Calculations on hexagonal Pb3 Ti5 in P63/mcm, no. 193 with vdW-DF yield a density of electronic states g(E) within roughly 0.4 eV on either side of the Fermi level of 1.062 states/eV per atom.
With rMS-RPBEl, we obtain for HfSn2NbS8 in C2/m an E_f of -0.69 eV atom⁻¹.
Calculations on Hf3Mn2Ag in P4/mmm (at 10 GPa) with r2SCAN+rVV10 yield a mean atomic volume of 15.8 Å³ per atom.
With MVS, we obtain for trigonal Hf2 O9 Pb3 Ta1 in P-3m1, no. 164 a density of electronic states g(E) within roughly 0.4 eV on either side of the Fermi level of 0.305 states/eV per atom.
With DFT-LDA, we obtain for PtNi2CuTi4 in P4mm (on the lattice of PtNi2CuAl4) a density of electronic states g(E) within roughly 0.2 eV on either side of the Fermi level of 1.361 states/eV per atom.
Calculations on rhombohedral Ni3 O8 Ru1 Sr1 in R-3m, no. 166 with SevenNet-0 (machine-learned potential) (remark: without LO-TO splitting) yield a maximum zone-center phonon frequency (no LO-TO splitting) of 547 cm-1.
As measured, Bi2Te3 (R-3m) has a hole mass of 0.21 m_e (300 K). Calculations on rhombohedral Bi2Te3 in R-3m with r2SCAN+D3(BJ) yield a hole conductivity effective mass (directional harmonic mean) of 0.165 mₑ.
Calculations on orthorhombic Nb1 Sb1 Ti1 in Pnma, no. 62 with PET-OMat-S (machine-learned potential) yield a mean atomic volume of 19.5 Å³ per atom.